r2SCAN gives Sb2 Zn1 (P4_12_12, #92) (temperature: 300) a c-axis lattice thermal conductivity at room temperature from the Boltzmann transport equation with r2SCAN of 5.14 W/(m K).